First-principles data

Calculations on YBi3Te6 in R3m with HSE06+D3 yield a calculated lowest direct bandgap of 0.91 eV, a calculated density of 7.60 g cm⁻³ and an E_compound − E_competing phases of 25 meV per atom.

Calculations on ordered Mg₀.₅Hg₀.₂₅Cd₀.₂₅Se in I4̄2m, No. 121 with HSE yield a calculated lowest direct bandgap of 1.94 eV, a calculated energy gap including spin-orbit interaction of 1.81 eV, a calculated density of 5.07 g cm⁻³ and an E_compound − E_competing phases of 9 meV per atom.

With HSE, we obtain for ZnBe3Te4 in P-43m a calculated lowest direct bandgap of 2.71 eV.

With HSE, we obtain for Cd₂FeSbO₆ in R3, No. 146 a calculated lowest direct bandgap of 2.87 eV and a calculated energy gap including spin-orbit interaction of 2.87 eV.

With HSE, we obtain for HfW₂O₈ in C2/c, No. 15 a calculated lowest direct bandgap of 5.05 eV.

Calculations on BiRuTe in P21/c with HSE yield a calculated lowest direct bandgap of 1.04 eV.

Calculations on Sr₂Cu₂ZnO₂S₂ in I4/mmm, No. 139 with HSEsol yield a calculated lowest direct bandgap of 2.50 eV, a calculated density of 5.60 g cm⁻³ and an E_compound − E_competing phases of 34 meV per atom.

Calculations on La₂O₂(O₂) in C2/m, No. 12 with HSE yield a calculated lowest direct bandgap of 5.39 eV, a calculated energy gap including spin-orbit interaction of 5.18 eV, a calculated density of 6.14 g cm⁻³ and an E_compound − E_competing phases of -44 meV per atom.